First-principles data

MgSc2Rh (space group P4/mmm) was studied in WC (remark: doubtful), where its density of states within about 0.2 eV of the Fermi level equals 0.831 states/eV per atom and its mean Fermi velocity equals 2.768 10⁵ m/s.

Within AM05, A15 Nb3Sb (+2% strain applied along the [001] axis) is found to have a density of states within about 0.2 eV of the Fermi level of 0.584 states/eV per atom.

TiAg2Al (space group Fm-3m) was studied in PBEsol, where its density of states within about 0.2 eV of the Fermi level equals 0.562 states/eV per atom, its mean Fermi velocity equals 4.020 10⁵ m/s, its shear modulus (Hill average) equals 32.48 GPa, its Young's modulus (Hill average) equals 89.94 GPa, its elastic constant C11 equals 137.6 GPa and its elastic constant C12 equals 125.8 GPa.

cubic BaPbO3 (space group Pm-3m) was studied in PBEsol+U, where its density of states within about 0.2 eV of the Fermi level equals 0.375 states/eV per atom.

InCu2Sb (space group P4/mmm) was studied in HSE06, where its density of states within about 0.2 eV of the Fermi level equals 0.369 states/eV per atom and its mean Fermi velocity equals 10.79 10⁵ m/s.

MnCo4Al2Cd (space group Pmmm) was studied in r²SCAN+rVV10, where its density of states within about 0.2 eV of the Fermi level equals 0.468 states/eV per atom, its spin polarisation near the Fermi level equals 20.82 % and its largest spin moment on one atom equals 3.059 μB.

Within MS1, HfNi4S4 (space group I-42m) is found to have a density of states within about 0.2 eV of the Fermi level of 0.875 states/eV per atom.

Hf3S4SeTe (space group P3m1) was studied in r²SCAN-L, where its density of states within about 0.2 eV of the Fermi level equals 0.196 states/eV per atom.

AuNi4 (space group Immm) was studied in BEEF-vdW, where its density of states within about 0.2 eV of the Fermi level equals 1.604 states/eV per atom, its spin polarisation near the Fermi level equals -77.46 % and its largest spin moment on one atom equals 0.623 μB.

AuIn2 (space group Fm-3m) was studied in AM05, where its density of states within about 0.2 eV of the Fermi level equals 0.349 states/eV per atom and its mean Fermi velocity equals 11.38 10⁵ m/s.

Within r²SCAN+SOC, IrCu2Al4 (space group Cmmm) (under an applied pressure of 1.5 GPa) is found to have a density of states within about 0.2 eV of the Fermi level of 0.225 states/eV per atom.

Within r²SCAN, NbCrMo4 (space group Cmmm) is found to have a density of states within about 0.2 eV of the Fermi level of 0.538 states/eV per atom, a shear modulus (Hill average) of 111.0 GPa, a Young's modulus (Hill average) of 290.0 GPa, a Poisson's ratio (Hill average) of 0.306, a longitudinal speed of sound in a polycrystal of 6.451 km/s and a transverse speed of sound in a polycrystal of 3.408 km/s.

SnZn4Se4Te (space group R3m) was studied in LDA, where its density of states within about 0.2 eV of the Fermi level equals 0.126 states/eV per atom.

Ni3AgCu2Al2 (space group Pmmm) (constrained to the Pt3AgCu2Al2 lattice) was studied in PBEsol, where its density of states within about 0.2 eV of the Fermi level equals 0.480 states/eV per atom, its shear modulus (Hill average) equals 39.12 GPa, its Young's modulus (Hill average) equals 100.7 GPa, its Poisson's ratio (Hill average) equals 0.287, its longitudinal speed of sound in a polycrystal equals 4.337 km/s and its transverse speed of sound in a polycrystal equals 2.372 km/s.

Ni3AgSn2Sb (space group Cm) (biaxially strained by +3% in the (100) plane) was studied in HSE06, where its density of states within about 0.2 eV of the Fermi level equals 0.308 states/eV per atom, its energy relative to the unstrained cell equals 14.91 meV/atom and its mean in-plane stress, positive in tension equals 4.318 GPa.

MgZrZn (space group P4/nmm) was studied in TPSS, where its density of states within about 0.2 eV of the Fermi level equals 0.565 states/eV per atom.

HfWMn4 (space group F-43m) (+4.5% uniaxial strain along [111]) was studied in LDA (remark: doubtful: the average over energy may be far from the value at the Fermi level itself, and can even change the other way), where its density of states within about 0.2 eV of the Fermi level equals 1.615 states/eV per atom.

Within HSEsol, D019 Ni3In (ε = -2.4% along [0001], all other strain components zero) is found to have a density of states within about 0.2 eV of the Fermi level of 0.378 states/eV per atom, a spin polarisation near the Fermi level of -26.87 % and a largest spin moment on one atom of 0.609 μB.

Within r²SCAN, ZnMn2CrO6 (space group R3) (remark: doubtful: the cell's symmetry or starting geometry may have kept it from a lower structure) is found to have a density of states within about 0.2 eV of the Fermi level of 0.209 states/eV per atom and a spin polarisation near the Fermi level of 100 %.

LiNa2F6 (space group P321) was studied in PBEsol+D3(BJ), where its density of states within about 0.2 eV of the Fermi level equals 1.771 states/eV per atom.

Cu4AgGa (space group Cmmm) was studied in r²SCAN+rVV10, where its density of states within about 0.2 eV of the Fermi level equals 0.283 states/eV per atom.

Within LDA, SrP (space group C2/m) (remark: doubtful: the average over energy may be far from the value at the Fermi level itself, and can even change the other way) is found to have a density of states within about 0.2 eV of the Fermi level of 0.507 states/eV per atom.

CdTaNi2 (space group P4/mmm) was studied in r²SCAN, where its density of states within about 0.2 eV of the Fermi level equals 0.436 states/eV per atom, its mean Fermi velocity equals 4.590 10⁵ m/s, its shear modulus (Hill average) equals 58.32 GPa, its Young's modulus (Hill average) equals 154.3 GPa, its elastic constant C11 equals 222.4 GPa and its elastic constant C12 equals 145.7 GPa.

Within r²SCAN, Fe2RhMn3Ni2 (space group R3m) is found to have a density of states within about 0.2 eV of the Fermi level of 0.821 states/eV per atom, a spin polarisation near the Fermi level of -22.12 % and a largest spin moment on one atom of 3.755 μB.

Within r²SCAN, LiS8 (space group Cm) (remark: doubtful: the average over energy may be far from the value at the Fermi level itself, and can even change the other way) is found to have a density of states within about 0.2 eV of the Fermi level of 0.181 states/eV per atom.

NbZrInAl (space group P4mm) was studied in LDA, where its density of states within about 0.2 eV of the Fermi level equals 0.532 states/eV per atom.

Within HSE06, W2Mo2Ni (space group P1) (+1.5% biaxial strain in the (001) plane) is found to have a density of states within about 0.2 eV of the Fermi level of 0.526 states/eV per atom.

Sr2MgPd4Sb3 (space group P-4m2) ((100) biaxial strain, ε_∥ = +3.6%, ε_⊥ = 0) was studied in PBEsol, where its density of states within about 0.2 eV of the Fermi level equals 0.447 states/eV per atom and its mean in-plane stress, positive in tension equals 5.881 GPa.

Ga2AlN2Sb (space group Imm2) (constrained to the Ga2AlN2As lattice) was studied in r²SCAN, where its density of states within about 0.2 eV of the Fermi level equals 0.203 states/eV per atom.

Within PBEsol, Ti5Se4 (space group I4/m) (at 5 GPa) is found to have a density of states within about 0.2 eV of the Fermi level of 0.667 states/eV per atom.

Mg3La4Sn (space group R-3m) (constrained to the Mg3Y4Sn lattice) was studied in r²SCAN, where its density of states within about 0.2 eV of the Fermi level equals 0.797 states/eV per atom.

Within r²SCAN, Mn3FeB3C (space group Pm) (biaxially strained by +2.4% in the (001) plane) is found to have a density of states within about 0.2 eV of the Fermi level of 0.426 states/eV per atom, a spin polarisation near the Fermi level of -3.12 % and a largest spin moment on one atom of 2.523 μB.